{"formula": "FeCo2Si6", "sg": "I4/mmm", "case": "(102) surface", "xc": "DFT-r2SCAN", "surface energy σ [J/m^2]": 1.73}
{"formula": "FeB-type hafnium monoboride(101)", "xc": "DFT-r2SCAN", "surface energy σ [J/m^2]": 2.62}
{"formula": "carborundum (SiC)", "sg": "No. 61", "case": "(210) slab", "experimental value": "SiC (hexagonal, P63mc): mean surface energy 3 J/m²", "xc": "DFT-r2SCAN", "surface energy σ [J/m^2]": 2.75}
{"formula": "Al2HgSiSb4(103)", "sg": "No. 121", "xc": "DFT-r2SCAN", "surface energy σ [J/m^2]": 0.59}
{"formula": "Cu3Pd(114)", "sg": "No. 139", "xc": "DFT-r2SCAN", "surface energy σ [J/m^2]": 1.53}
{"formula": "Ga2HgSiP4(100)", "sg": "No. 121", "xc": "DFT-r2SCAN", "surface energy σ [J/m^2]": 0.93}
{"formula": "Ba16CuZn3Ga4N16", "sg": "P-1", "case": "(010) surface", "xc": "r2SCAN+rVV10", "surface energy σ [J/m^2]": 0.77}
{"formula": "Ba2Sr2AsPH2", "sg": "P21/m", "case": "(10-1) surface", "xc": "r2SCAN+rVV10", "surface energy σ [J/m^2]": 0.60}
{"formula": "ordered KIn0.5Al0.5Sn2(010)", "sg": "No. 9", "xc": "r2SCAN+rVV10", "surface energy σ [J/m^2]": 0.70}
{"formula": "Zn3Zr3N(211)", "sg": "No. 227", "xc": "DFT-r2SCAN", "surface energy σ [J/m^2]": 1.89}
{"formula": "InGaTe5", "sg": "I-4", "case": "(100) surface", "xc": "DFT-r2SCAN", "surface energy σ [J/m^2]": 0.19}
{"formula": "RuMo4Si3(111)", "sg": "No. 140", "xc": "DFT-r2SCAN", "surface energy σ [J/m^2]": 2.37}
{"formula": "TlCs2As7(110)", "sg": "No. 19", "xc": "r2SCAN+rVV10", "surface energy σ [J/m^2]": 0.21}
{"formula": "AlSb", "sg": "P-421m", "case": "(110) surface", "xc": "r2SCAN+rVV10", "surface energy σ [J/m^2]": 0.65}
{"formula": "SnNb2Sc2C3(0001)", "sg": "No. 194", "xc": "DFT-PBEsol", "surface energy σ [J/m^2]": 1.72}
{"formula": "pyrite iridium ditelluride(110)", "xc": "r2SCAN+rVV10", "surface energy σ [J/m^2]": 0.72}
{"formula": "Y7LaO12(110)", "sg": "No. 15", "xc": "DFT-r2SCAN", "surface energy σ [J/m^2]": 1.22}
{"formula": "L10 PtCo(201)", "sg": "No. 123", "xc": "DFT-r2SCAN", "surface energy σ [J/m^2]": 2.04}
{"formula": "SnAg2(11-22)", "sg": "No. 164", "xc": "r2SCAN+rVV10", "surface energy σ [J/m^2]": 0.76}
{"formula": "PdNiLiSb(112)", "sg": "No. 129", "case": "no spin", "xc": "DFT-r2SCAN", "surface energy σ [J/m^2]": 0.85}
{"formula": "BF13SOC2(101)", "sg": "No. 1", "xc": "r2SCAN+D4", "surface energy σ [J/m^2]": 0.05}
{"formula": "Rh2Zr2GeTe(113)", "sg": "No. 115", "xc": "DFT-PBEsol", "surface energy σ [J/m^2]": 1.82}
{"formula": "Be4ZnSe5(100)", "sg": "No. 119", "xc": "DFT-r2SCAN", "surface energy σ [J/m^2]": 0.51}
{"formula": "Mg2PbO4(021)", "sg": "No. 55", "xc": "DFT-r2SCAN", "surface energy σ [J/m^2]": 1.19}